The reaction O-AlMe2* + H2O + H2O → O-AlMe(OH)* + CH4 + H2O (co-reactant's ligand exchange; following O-H* + AlMe3 → O-AlMe2* + CH4; the grafted Al is bonded to one O and one OH of the surface) on α-cristobalite SiO₂(101) with single silanols (one OH per surface Si) at 4.9 per nm² (1.63 nm² cell) was studied in RPBE//r²SCAN+rVV10 (remark: not checked against measurements; other bonds change too), where its co-adsorption energy of the two molecules in the initial state, with negative values meaning binding equals -0.57 eV.